DFT results

crystal & theory & d_TS(ad–W), shortest, lowest-barrier hop [Å] & height above the topmost atom of the clean surface at the saddle point of the lowest-barrier hop [Å] & Bader charge at the transition state for the most favourable hop [e] & adatom spin moment magnitude (Hirshfeld) at the lowest-barrier hopping saddle point [Bohr magnetons] \\
\hline
copper adatom on tungsten (211) & DFT (PBEsol) & 2.50 & 1.28 & -0.20 & 0.00 \\